DFT results

| formula | space group | functional | result |
|---|---|---|---|
| monoclinic LaCuTe2 | P2/m, #10 | r2SCAN+rVV10 | n(La 5d) per atom summed over filled states 2.0; n(La 4f) per atom summed over filled states 0.2; occupied La 4f band center relative to the valence band maximum -1.40 eV; n(Cu 3d) per atom summed over filled states 9.8; occupied Cu 3d band center relative to the valence band maximum -2.28 eV; n(Te 5s) per atom summed over filled states 1.7 |
| rhombohedral YAgSeS | R-3m, #166 | DFT-r2SCAN | n(Ag 4d) per atom summed over filled states 9.9; occupied Ag 4d band center relative to the valence band maximum -3.34 eV; n(Y 4d) per atom summed over filled states 1.7; n(Se 4p) per atom summed over filled states 4.9; occupied Se 4p band center relative to the valence band maximum -2.42 eV; n(S 3p) per atom summed over filled states 4.7 |
| trigonal BaTiO3 (barium titanium oxide) | P-3m1, #164 | DFT-r2SCAN | n(Ba 5p) per atom summed over filled states 5.9; occupied Ba 5p band center relative to the valence band maximum -10.40 eV; n(Ti 3d) per atom summed over filled states 2.0; occupied Ti 3d band center relative to the valence band maximum -3.09 eV; n(O 2p) per atom summed over filled states 5.1; occupied O 2p band center relative to the valence band maximum -2.08 eV |
| MgZnSnF6 | P312 | DFT-r2SCAN | n(Zn 3d) per atom summed over filled states 10; occupied Zn 3d band center relative to the valence band maximum -4.43 eV; n(Sn 5s) per atom summed over filled states 1.9; occupied Sn 5s band center relative to the valence band maximum -3.15 eV; n(Sn 5p) per atom summed over filled states 0.6; occupied Sn 5p band center relative to the valence band maximum -4.78 eV |
| orthorhombic SrMg5Ga2 | Immm, #71 | DFT-r2SCAN | n(Ga 4s) per atom summed over filled states 1.7; gallium 4s band centre (filled states only, Fermi level at zero) -6.27 eV; n(Ga 4p) per atom summed over filled states 3.8; gallium 4p band centre (filled states only, Fermi level at zero) -1.96 eV |
| rhombohedral Mn2(SO4)3 (manganese(III) sulphate) | R-3, #148 | r2SCAN+U | n(Mn 3d) per atom summed over filled states 5.0; occupied Mn 3d band center relative to the valence band maximum -3.28 eV; n(S 3p) per atom summed over filled states 1.2; occupied S 3p band center relative to the valence band maximum -7.09 eV; n(O 2p) per atom summed over filled states 4.9; occupied O 2p band center relative to the valence band maximum -3.91 eV |
| orthorhombic LiBa2AlSi2 | Ibam, #72 | DFT-r2SCAN | n(Ba 5p) per atom summed over filled states 6.0; barium 5p band centre (filled states only, Fermi level at zero) -14.11 eV; n(Al 3p) per atom summed over filled states 2.2; aluminum 3p band centre (filled states only, Fermi level at zero) -4.12 eV; n(Si 3p) per atom summed over filled states 3.9; silicon 3p band centre (filled states only, Fermi level at zero) -1.85 eV |
| orthorhombic Zn(AsF6)F | Imma, #74 | DFT-r2SCAN | n(Zn 3d) per atom summed over filled states 9.9; occupied Zn 3d band center relative to the valence band maximum -3.10 eV; n(As 4s) per atom summed over filled states 0.6; occupied As 4s band center relative to the valence band maximum -9.84 eV; n(As 4p) per atom summed over filled states 0.9; occupied As 4p band center relative to the valence band maximum -6.05 eV |